Calculated properties

According to SevenNet-l3i5 (machine-learned potential), ordered Ba0.5Sr0.5CuCrAs2 (#21) has an average volume per atom of 21 Å³/atom.
At the r²SCAN level, MoVNb2 (#225) shows an average volume per atom of 16 Å³/atom.